1. Ba2ScRuO6 (Fm-3m): PBEsol+DMFT (remark: not the ground state) maximum long-time d-shell magnetic moment in the paramagnetic phase 2.312 Bohr magnetons, largest instantaneous d-shell moment m_inst 2.636 Bohr magnetons
2. BaIrRhP2 (I-4m2): PBEsol+DMFT maximum long-time d-shell magnetic moment in the paramagnetic phase 0.042 Bohr magnetons, largest instantaneous d-shell moment m_inst 1.185 Bohr magnetons, m*/m_band 1.018
3. Sc2MoSi5 (I4mm): PBEsol+DMFT maximum long-time d-shell magnetic moment in the paramagnetic phase 0.162 Bohr magnetons, largest instantaneous d-shell moment m_inst 1.714 Bohr magnetons, m*/m_band 1.060
4. MnCuF6 (R-3): PBEsol+DMFT (remark: not the ground state) maximum long-time d-shell magnetic moment in the paramagnetic phase 2.960 Bohr magnetons, largest instantaneous d-shell moment m_inst 3.094 Bohr magnetons
5. YZnNiGe2 (F222): PBEsol+DMFT maximum long-time d-shell magnetic moment in the paramagnetic phase 0.029 Bohr magnetons, largest instantaneous d-shell moment m_inst 0.957 Bohr magnetons, m*/m_band 1.106
6. MgZrNi4 (F-43m): PBEsol+DMFT maximum long-time d-shell magnetic moment in the paramagnetic phase 0.069 Bohr magnetons, largest instantaneous d-shell moment m_inst 1.003 Bohr magnetons, m*/m_band 1.363
7. full-Heusler ScCo2Sn, under an applied pressure of 10 GPa: PBEsol+DMFT maximum long-time d-shell magnetic moment in the paramagnetic phase 0.432 Bohr magnetons, largest instantaneous d-shell moment m_inst 1.405 Bohr magnetons, m*/m_band 1.889
8. SrCu2F6 (P-31m), at the lattice parameters of SrNi2F6: PBEsol+DMFT maximum long-time d-shell magnetic moment in the paramagnetic phase 0.960 Bohr magnetons, largest instantaneous d-shell moment m_inst 0.981 Bohr magnetons
9. Hf2RuN3 (I4/mmm): PBEsol+DMFT maximum long-time d-shell magnetic moment in the paramagnetic phase 0.109 Bohr magnetons, largest instantaneous d-shell moment m_inst 1.321 Bohr magnetons, m*/m_band 1.134
10. CaNi2AgZn2 (P-3m1), at the lattice parameters of CaAu2AgZn2: PBEsol+DMFT maximum long-time d-shell magnetic moment in the paramagnetic phase 0.092 Bohr magnetons, largest instantaneous d-shell moment m_inst 0.909 Bohr magnetons, m*/m_band 1.296
11. MoMn5 (C2/m): PBEsol+DMFT maximum long-time d-shell magnetic moment in the paramagnetic phase 1.632 Bohr magnetons, largest instantaneous d-shell moment m_inst 2.495 Bohr magnetons, m*/m_band 2.592
12. TiPtSi (F-43m), under an applied pressure of 6 GPa: PBEsol+DMFT maximum long-time d-shell magnetic moment in the paramagnetic phase 0.000 Bohr magnetons, largest instantaneous d-shell moment m_inst 1.576 Bohr magnetons
13. Cs2FeCdC6N6 (Fm-3m): PBEsol+DMFT maximum long-time d-shell magnetic moment in the paramagnetic phase 0.013 Bohr magnetons, largest instantaneous d-shell moment m_inst 1.407 Bohr magnetons
14. Y3RhZn2 (P4/mmm): PBEsol+DMFT maximum long-time d-shell magnetic moment in the paramagnetic phase 0.025 Bohr magnetons, largest instantaneous d-shell moment m_inst 1.194 Bohr magnetons, m*/m_band 1.016
15. NbAs2 (C2/m), (001) biaxial strain, ε = +0.5%: PBEsol+DMFT maximum long-time d-shell magnetic moment in the paramagnetic phase 0.026 Bohr magnetons, largest instantaneous d-shell moment m_inst 1.711 Bohr magnetons, m*/m_band 1.059
16. Hf2MnFeRu4 (I4/mmm): PBEsol+DMFT maximum long-time d-shell magnetic moment in the paramagnetic phase 3.526 Bohr magnetons, largest instantaneous d-shell moment m_inst 3.713 Bohr magnetons
17. TiAu2Zn (Fm-3m): PBEsol+DMFT maximum long-time d-shell magnetic moment in the paramagnetic phase 0.229 Bohr magnetons, largest instantaneous d-shell moment m_inst 1.702 Bohr magnetons, m*/m_band 1.208
18. NiAg8 (I4/mmm): PBEsol+DMFT maximum long-time d-shell magnetic moment in the paramagnetic phase 0.437 Bohr magnetons, largest instantaneous d-shell moment m_inst 0.985 Bohr magnetons, m*/m_band 1.676
19. PdAlTe4 (P-1): PBEsol+DMFT maximum long-time d-shell magnetic moment in the paramagnetic phase 0.024 Bohr magnetons, largest instantaneous d-shell moment m_inst 0.810 Bohr magnetons, m*/m_band 1.006
20. In4Ni4Bi3Sb (P-43m): PBEsol+DMFT maximum long-time d-shell magnetic moment in the paramagnetic phase 0.032 Bohr magnetons, largest instantaneous d-shell moment m_inst 0.931 Bohr magnetons, m*/m_band 1.173
21. full-Heusler MnCo2Al, (001) biaxial strain, ε = +0.8%: PBEsol+DMFT maximum long-time d-shell magnetic moment in the paramagnetic phase 3.234 Bohr magnetons, largest instantaneous d-shell moment m_inst 3.458 Bohr magnetons
22. V5WN6 (P-62m): PBEsol+DMFT maximum long-time d-shell magnetic moment in the paramagnetic phase 0.077 Bohr magnetons, largest instantaneous d-shell moment m_inst 1.675 Bohr magnetons, m*/m_band 1.215
23. Pd2PtAu (P4/mmm): PBEsol+DMFT maximum long-time d-shell magnetic moment in the paramagnetic phase 0.085 Bohr magnetons, largest instantaneous d-shell moment m_inst 0.719 Bohr magnetons, m*/m_band 1.081
24. Mo2Co3Cu (P-6m2): PBEsol+DMFT maximum long-time d-shell magnetic moment in the paramagnetic phase 0.454 Bohr magnetons, largest instantaneous d-shell moment m_inst 1.761 Bohr magnetons, m*/m_band 1.679
25. Ta2NbAsSb2 (Amm2): PBEsol+DMFT maximum long-time d-shell magnetic moment in the paramagnetic phase 0.052 Bohr magnetons, largest instantaneous d-shell moment m_inst 1.751 Bohr magnetons, m*/m_band 1.042
26. Sc2Co3Ga (R-3m), -1% uniaxial strain along [1-100]: PBEsol+DMFT maximum long-time d-shell magnetic moment in the paramagnetic phase 0.308 Bohr magnetons, largest instantaneous d-shell moment m_inst 1.453 Bohr magnetons, m*/m_band 1.423
27. Y3Co2Zn (P4/mmm): PBEsol+DMFT maximum long-time d-shell magnetic moment in the paramagnetic phase 0.516 Bohr magnetons, largest instantaneous d-shell moment m_inst 1.530 Bohr magnetons, m*/m_band 1.933
28. CoPt7 (Fm-3m): PBEsol+DMFT maximum long-time d-shell magnetic moment in the paramagnetic phase 1.890 Bohr magnetons, largest instantaneous d-shell moment m_inst 2.004 Bohr magnetons
29. Cs2AgAuTiS4 (C222), at 2 GPa: PBEsol+DMFT maximum long-time d-shell magnetic moment in the paramagnetic phase 0.000 Bohr magnetons, largest instantaneous d-shell moment m_inst 1.501 Bohr magnetons
30. Ni3In (P63/mmc), -1.6% uniaxial strain along [1-100]: PBEsol+DMFT maximum long-time d-shell magnetic moment in the paramagnetic phase 0.184 Bohr magnetons, largest instantaneous d-shell moment m_inst 1.004 Bohr magnetons, m*/m_band 1.849
31. B2 TiCo (Pm-3m), (110) biaxial strain, ε = +2%: PBEsol+DMFT maximum long-time d-shell magnetic moment in the paramagnetic phase 0.504 Bohr magnetons, largest instantaneous d-shell moment m_inst 1.627 Bohr magnetons, m*/m_band 1.743
32. LuCoPO (P4/nmm), (001) biaxial strain, ε = +1.5%: PBEsol+DMFT maximum long-time d-shell magnetic moment in the paramagnetic phase 0.277 Bohr magnetons, largest instantaneous d-shell moment m_inst 1.402 Bohr magnetons, m*/m_band 1.510